Computed values

| Crystal | Case | Functional | Remark | Result |
|---|---|---|---|---|
| Si-for-Co substitution at the CSL interface of B20 CoSi(001) and TiN(111) (Ti-terminated) | substituting on the most open Co site, one antisite atom per 1.15 nm², matched at 6:15 surface cells, rotated by 0°, TiN strained by 1.5% and -2.4% | r²SCAN | not checked against measurements; an idealized interface, with no sites tried inside the TiN; the host has moments that may be an artifact; the interface was relaxed in a higher electronic state | segregation energy from a substitutional site in bulk CoSi (negative if bound) -1.99 eV |
| S substituting for Co at the coincidence interface of B20 CoSi(001) with Ta-terminated WC-type TaN(0001) | 1 solute per 1.54 nm², 8:21 surface unit cell match, twist angle 0°, TaN strain -0.5% and -1.5% | GGA-PBEsol | not checked against measurements; an idealized interface, with no sites tried inside the TaN; the interface was relaxed in a higher electronic state; the solute relaxes over 1 Å off that site | segregation energy from a substitutional site in bulk CoSi (negative if bound) (most stable site) -3.25 eV |